First-principles data

* MgZnSe2 in R3m, -0.75% biaxial strain in the (0001) plane: DFT (LDA) (remark: without LO-TO splitting) maximum zone-center phonon frequency (no LO-TO splitting) 307 1/cm
* SnZnO$_2$ (tin zinc oxide) in #156: DFT-PBEsol (remark: without LO-TO splitting) maximum zone-center phonon frequency (no LO-TO splitting) 498 1/cm
* GaAlNSb in #25: DFT-PBEsol (remark: without LO-TO splitting) maximum zone-center phonon frequency (no LO-TO splitting) 714 1/cm
* Ni$_2$GeSi in #31: SevenNet-l3i5 (machine-learned potential) (remark: without LO-TO splitting) maximum zone-center phonon frequency (no LO-TO splitting) 350 1/cm